First-principles data

Formula; Symmetry; Functional; Result
VO2Br; P21/m; the study of doping limits (r²SCAN+rVV10, against HSE06's band edges); "p-type pinning level E_pin − E_VBM 0.93 eV; n-type doping limit below the conduction band minimum -0.21 eV; lesser of the p-type doping limit above EV and the n-type doping limit below EC -0.21 eV"
Sr12Tl6NaCsO16; P3m1; the study of doping limits (r²SCAN+rVV10, against HSE06's band edges); "p-type pinning level E_pin − E_VBM 1.03 eV; n-type doping limit below the conduction band minimum 1.01 eV; lesser of the p-type doping limit above EV and the n-type doping limit below EC 1.01 eV"
CuLaSe2; P21/c; the study of doping limits (r²SCAN, against HSE06's band edges); "p-type pinning level E_pin − E_VBM 0.02 eV; n-type doping limit below the conduction band minimum 0.96 eV"
FeMoGe; F-43m; the study of doping limits (r²SCAN, against HSE06's band edges); "p-type pinning level E_pin − E_VBM 0.33 eV; n-type doping limit below the conduction band minimum -0.62 eV"
Mg3Se2S; Immm; the study of doping limits (r²SCAN+rVV10, against HSE06's band edges); "p-type pinning level E_pin − E_VBM -0.10 eV; n-type doping limit below the conduction band minimum -0.16 eV; larger of the doping-limit offsets EC − E_lim(n) and E_lim(p) − EV -0.10 eV"
In2SrS4; Pnma; the study of doping limits (r²SCAN+rVV10, against HSE06's band edges); "p-type pinning level E_pin − E_VBM 0.43 eV; n-type doping limit below the conduction band minimum -0.14 eV"
Ir2CuKS4; P-3m1; the study of doping limits (r²SCAN, against HSE06's band edges); "p-type pinning level E_pin − E_VBM 0.20 eV; n-type doping limit below the conduction band minimum 1.67 eV"
half-Heusler BiCoZr; -; the study of doping limits (r²SCAN, against HSE06's band edges); "p-type pinning level E_pin − E_VBM -0.06 eV; n-type doping limit below the conduction band minimum -0.27 eV"